{"formula": "amorphous InGaZnO4", "case": "O atom (bonded to 1 In, 1 Ga and 2 Zn; 3.88 Å from the defect) at an O vacancy (charge +2; the missing O was bonded to 1 In, 1 Ga and 1 Zn; nearest metals In at 2.1 Å, Ga at 2.3 Å, Zn at 2.4 Å, In at 3.0 Å and In at 3.4 Å)", "xc": "HSE06 on r2SCAN geometries", "remark": "such values missed their lab check; a learned potential made the glass", "nuclear quadrupole coupling constant C_Q of ¹⁷O [MHz]": -3.54}